Simulation summary

[DFT-PBEsol] YCdSn2 (No. 38): formation energy = -0.33 eV/atom
[DFT-r2SCAN] BaCaZr2O6 (P4/mmm) (remark: doubtful: it includes the strain energy of another functional's geometry): formation energy = -3.54 eV/atom
[DFT-r2SCAN] In2Al3N2As3 (No. 160): formation energy = -0.34 eV/atom
[DFT-PBEsol] LiLaTa2O6 (No. 123): formation energy = -2.81 eV/atom
[revPBE] ordered Sc0.375In0.25Al0.375N (No. 8), Cm order with 67% unlike pairs (remark: doubtful: it includes the strain energy of another functional's geometry): formation energy = -0.76 eV/atom
[MACE-MPA-0 (machine-learned potential)] PbZn3S4 (No. 160): formation energy = -0.66 eV/atom
[DFT-r2SCAN] MnSe (manganese selenide) (No. 194) (remark: doubtful: it includes the strain energy of another functional's geometry): formation energy = -0.90 eV/atom; vs lab value: MnSe (Fm-3m): formation enthalpy -154.9 kJ/mol, or -0.8027 eV/atom
[DFT (LDA)] SiCO4 (No. 186) (remark: doubtful: it includes the strain energy of another functional's geometry): formation energy = -2.00 eV/atom
[DFT-PBE] ordered AgTa0.5Nb0.5O3 (No. 148): formation energy = -1.90 eV/atom
[DFT-PBEsol] MgHgSeTe (Pmm2): formation energy = -0.57 eV/atom
[DFT-r2SCAN] Li8TiO6 (No. 148) (remark: doubtful: it includes the strain energy of another functional's geometry): formation energy = -2.39 eV/atom
[DFT (LDA)] MnTi2O4 (No. 44): formation energy = -2.76 eV/atom
[PET-OMat-S (machine-learned potential)] ErCoAgB2 (I-4m2): formation energy = -0.09 eV/atom
[PET-MAD-S 1.6+D3(BJ) (machine-learned potential)] In5GaN6 (P-4m2): formation energy = -0.22 eV/atom
[DFT-PBEsol] PbAl2HfO6 (No. 44) (remark: doubtful: it includes the strain energy of another functional's geometry): formation energy = -2.64 eV/atom
[DFT-r2SCAN] GaAl2P3 (No. 36), Cmc21 order with 33% unlike pairs (remark: doubtful: it includes the strain energy of another functional's geometry): formation energy = -0.66 eV/atom
[DFT-PBE] Cd2SnCuO4 (No. 25): formation energy = -0.83 eV/atom
[PBE+D3(BJ)] ordered Hg0.5Cd0.5Te (No. 115) (remark: doubtful: it includes the strain energy of another functional's geometry): formation energy = -0.21 eV/atom
[DFT-r2SCAN] alpha-sodium disulfide: formation energy = -1.02 eV/atom; vs lab value: formation enthalpy -94.9 kcal/mol for Na2S2 (298 K)
[PBE+U] K4MnZn3F12 (R-3m): formation energy = -2.86 eV/atom
[PET-MAD-S 1.6 (machine-learned potential)] Hf2Nb3SiCN3 (No. 44): formation energy = -1.00 eV/atom
[DFT (LDA)] ordered ScIn0.5Ga0.5S3 (No. 146) (remark: doubtful: it includes the strain energy of another functional's geometry): formation energy = -1.32 eV/atom
[DFT-r2SCAN] cubic K2SnBr6 (Fm-3m): formation energy = -1.48 eV/atom; vs lab value: K2SnBr6 (phase not stated): formation enthalpy -1218 kJ/mol (298 K)
[MACE-MPA-0 (machine-learned potential)] NbMnGe (No. 189): formation energy = -0.37 eV/atom
[DFT-PBEsol] LuTaO4 (lutetium tantalate) (No. 31) (remark: doubtful): formation energy = -3.13 eV/atom
[PET-MAD-S 1.6 (machine-learned potential)] ordered Ge2.5Si0.5N4 (No. 82): formation energy = -0.31 eV/atom
[DFT-PBEsol] PtNi3Si4 (R3): formation energy = -0.46 eV/atom
[PW91] Cu2ScAlO4 (No. 164): formation energy = -2.19 eV/atom
[DFT-PBE] Er3Mn8B6 (No. 69): formation energy = -0.35 eV/atom
[SevenNet-l3i5 (machine-learned potential)] SbO2 (antimony tetroxide) (No. 225): formation energy = -0.99 eV/atom; vs lab value: Sb2O4 (phase not stated): formation enthalpy -907.5 kJ/mol, or -1.568 eV/atom (298 K)
[MACE-MPA-0 (machine-learned potential)] Zr2Au2In (P4/mbm): formation energy = -0.48 eV/atom
[DFT-PBEsol] ordered Cd0.5Zn0.5S (No. 156): formation energy = -0.71 eV/atom